Calculated properties

| formula | space group | system | theory | remark | result |
|---|---|---|---|---|---|
| RhAs$_2$ | P2$_1$/c, monoclinic | temperature: 600 K | r2SCAN | - | cubic anharmonic force as a percentage of the harmonic force at classical thermal displacements 18; percentage contribution of four-phonon processes to the scattering of heat-carrying phonons 8; off-diagonal contribution to lattice thermal conductivity in percent 1 |
| HgBr$_2$ | P$\bar{3}$m1, trigonal | - | r²SCAN+rVV10 | - | spontaneous polarisation 0.0 μC/cm² |
| KFeSe2 | C2/c | - | r²SCAN+rVV10 | - | root-mean-square displacement of K along one axis at 298 K 0.165 Å; root-mean-square displacement of Fe along one axis at 298 K 0.122 Å; root-mean-square displacement of Se along one axis at 298 K 0.139 Å |
| CaMg$_2$AsP | P3m1, trigonal | - | r2SCAN | - | band center of the strongest IR absorption 283 cm⁻¹; intensity of the strongest IR band 693 km/mol; summed IR intensity ΣI_IR 2322 km/mol; highest polar longitudinal optical phonon frequency 363 cm⁻¹ |
| Sc3P2Te | P63/mmc | - | r2SCAN | - | SC transition temperature (mu star = 0.10) 0.00 K; SC transition temperature (mu star = 0.16) 0.00 K |
| LaBi$_3$Ti$_3$O$_{12}$ | Pc, monoclinic | - | r2SCAN | signs depend on the cell's orientation | piezoelectric charge coefficient d31 2.5 pC/N; piezoelectric charge coefficient d32 12.8 pC/N; piezoelectric charge coefficient d33 22.5 pC/N; piezoelectric charge coefficient d35 -8.2 pC/N |
| SrAl$_2$Te$_4$ | I422, tetragonal | temperature: 300 K | r²SCAN+rVV10 | - | median group velocity of heat-carrying phonons along the direction of lowest thermal conductivity 1.2 km/s; median relaxation time τ of the heat carriers in the most thermally resistive direction 11 ps |
| Cs$_2$Mn$_3$Te$_4$ | Ibam, orthorhombic | - | HSE06 | - | high-frequency dielectric constant 5.13; refractive index 2.27; birefringence Δn 0.131; sub-gap reflectivity R 0.150; α$_{el}$ 43.2 Å³ per formula unit |
| C$_8$H$_8$Cl$_2$N$_4$Zn | Ccce, orthorhombic | positive charge carriers (holes) | HSE06+SOC | - | S (900 K, doping 1e+18 cm⁻³) 753 μV/K; S (900 K, doping 1e+19 cm⁻³) 555 μV/K; S (900 K, doping 1e+20 cm⁻³) 357 μV/K; S (900 K, doping 1e+21 cm⁻³) 159 μV/K |
| NaNdFeWO$_6$ | P2$_1$, monoclinic | - | r²SCAN+U | - | V/N 12.1 Å^3/atom |
| tetragonal YOF | P4/nmm, tetragonal | - | r2SCAN | - | combined compliance S11 + S12 (0 K) 3.15 1/TPa; compliance coefficient S13 (0 K) -0.77 1/TPa; compliance coefficient S33 (0 K) 4.36 1/TPa |
| CaMnTeO$_6$ | P312, trigonal | - | r²SCAN+U | - | Δa/a$_0$ in percent at a ΔV/V$_0$ of 1% 0.17; relative change in cell parameter c (%) for a relative volume change of 1% 0.65 |
| C$_{14}$H$_{26}$CoO$_6$ | P$\bar{1}$, triclinic | - | r²SCAN+rVV10 | - | avg. on-site spring constant k of Co 206 N/m; avg. on-site spring constant k of H 227 N/m; avg. on-site spring constant k of C 803 N/m; avg. on-site spring constant k of O 438 N/m |
| La3MnGaS7 | P63 | - | r²SCAN and HSE06 | - | band center of the strongest IR absorption 195 cm⁻¹; intensity of the strongest IR band 908 km/mol; summed IR intensity ΣI_IR 5991 km/mol; highest polar longitudinal optical phonon frequency 393 cm⁻¹ |
| K2CoF4 | C2/m | at 300 K | r²SCAN+U | - | cubic anharmonic force as a percentage of the harmonic force at classical thermal displacements 27; percentage contribution of four-phonon processes to the scattering of heat-carrying phonons 20; off-diagonal contribution to lattice thermal conductivity in percent 17 |
| MgHgTe$_2$ | P3m1, trigonal | - | r²SCAN+rVV10 | without LO-TO splitting | ω$_{max}$(Γ) 248 cm⁻¹ |
| BiAs$_3$S$_6$ | P2$_1$/m, monoclinic | - | r²SCAN+rVV10 | - | E$_{hull}$ 59 meV/atom; crystal binding energy relative to isolated atoms 3.20 eV atom⁻¹; mass per unit volume 4.58 g/cm^3; formation enthalpy with spin-orbit coupling -0.151 eV atom⁻¹ |
| Zr$_2$NiRuBi$_2$ | I$\bar{4}$2d, tetragonal | - | r2SCAN | - | rms thermal displacement of Bi atoms parallel to c at 298 K 0.068 Å; rms displacement of Bi perpendicular to c at 298 K 0.068 Å |
| hexagonal BiPO$_4$ | P3$_1$21, trigonal | CB electrons | HSE06+SOC | - | S (600 K, doping 1e+18 cm⁻³) -707 μV/K; S (600 K, doping 1e+19 cm⁻³) -509 μV/K; S (600 K, doping 1e+20 cm⁻³) -311 μV/K; S (600 K, doping 1e+21 cm⁻³) -122 μV/K |
| BaZn$_2$P$_2$ | I4/mmm, tetragonal | positive charge carriers (holes) | r²SCAN+SOC | The undoped crystal's own electrons and holes change the coefficient by 10 μV/K or more up to 10¹⁸ per cm³ at 300 K, up to 10¹⁹ at 600 K and up to 10²⁰ at 900 K, and the second set's often at heavier doping and lower temperature too. Those values, of which some even have their sign reversed, hang on the gap, and on giving electrons and holes the same relaxation time. r2SCAN usually makes a gap too narrow. HSE06 gives these bands a gap of 0.53 eV | maximum PF/τ at 300 K with a Seebeck coefficient of at least 100 μV/K in magnitude 3.3 ×10¹⁰ W/(m K² s) |
| YPt$_2$In | P6$_3$/mmc, hexagonal | - | r2SCAN | - | rms thermal displacement of Y atoms parallel to c at 298 K 0.075 Å; rms displacement of Y perpendicular to c at 298 K 0.083 Å; rms thermal displacement of Pt atoms parallel to c at 298 K 0.085 Å; rms displacement of Pt perpendicular to c at 298 K 0.084 Å; rms thermal displacement of In atoms parallel to c at 298 K 0.105 Å; rms displacement of In perpendicular to c at 298 K 0.078 Å |
| Ba$_2$SrBN$_3$ | P4/mmm, tetragonal | positive charge carriers (holes) | r²SCAN+SOC | The undoped crystal's own electrons and holes change the coefficient by 10 μV/K or more up to 10¹⁸ per cm³ at 900 K, and the second set's often at heavier doping and lower temperature too. Those values hang on the gap, and on giving electrons and holes the same relaxation time. r2SCAN usually makes a gap too narrow. HSE06 gives these bands a gap of 1.80 eV | S (600 K, doping 1e+18 cm⁻³) 731 μV/K; S (600 K, doping 1e+19 cm⁻³) 534 μV/K; S (600 K, doping 1e+20 cm⁻³) 341 μV/K; S (600 K, doping 1e+21 cm⁻³) 170 μV/K |
| Ba$_4$O$_3$F$_2$ | C2/m, monoclinic | positive charge carriers (holes) | HSE06+SOC | The holes are so heavy that they may hop rather than move in bands, which the calculation assumes | S (900 K, doping 1e+18 cm⁻³) 789 μV/K; S (900 K, doping 1e+19 cm⁻³) 591 μV/K; S (900 K, doping 1e+20 cm⁻³) 392 μV/K; S (900 K, doping 1e+21 cm⁻³) 192 μV/K |
| PtIn2 | Fm-3m | - | PBEsol+SOC | - | relative increase in electrical resistivity with temperature at 300 K 0.35 % per K; 77 K resistivity 1.3 μΩ-cm; electrical resistivity ρ at 300 K of a 8 nm wire oriented along the most favourable of the three axes 18 μΩ-cm; current-weighted carrier mean free path ℓ (300 K) 16 nm; τ$_{Drude}$ (300 K) 14 fs; electron thermal conductivity k$_e$ at 300 K (WF law) 120 W m-1 K-1 |